Calculated properties

| Formula | Symmetry | System | Theory | Remark | Result |
|---|---|---|---|---|---|
| Hf3TaS2Te5Se | Pm, no. 6 | - | r2SCAN+D3(BJ) | - | formation energy -1.09 eV per atom |
| La3Pt3Ge | P-1, no. 2 | (010) surface, film thickness 10.9 Å | PBEsol | - | work function 2.63 eV |
| NbFeNi2 | I4/mmm, no. 139 | Ta_Nb center, 1 in every 9 substituted | r²SCAN | - | a-axis lattice constant 3.650 angstrom; cell length c 7.461 angstrom; avg. dopant–NN distance (12 neighbors) 2.597 angstrom; volumetric strain based on volume per atom -0.062 % |
| Sn3Ge4 | R-3m, no. 166 | Al_Ge center (site 2 of 4), 1 in every 24 substituted | r²SCAN | - | N(E) within ~0.4 eV of EF 0.119 states/eV per atom |
| Cd3Sn4HgTe8 | C2/m, no. 12 | In_Sn center (site 1 of 2), 1 in every 8 substituted | TM | - | N(E) within ~0.4 eV of EF 0.298 states/eV per atom |
| BaIr2PdGa4 | R-3m | - | optB88-vdW | - | N(E) within ~0.2 eV of EF 0.352 states/eV per atom |
| Ca2Pt2In | C2/c, no. 15 | (010) surface, film thickness 11.3 Å | HISS | doubtful: it includes the strain energy of another functional's geometry | surface energy σ 0.96 J/m2 |
| V5Au | P2/m, no. 10 | - | vdW-DF2 | - | N(E) within ~0.4 eV of EF 1.174 states/eV per atom |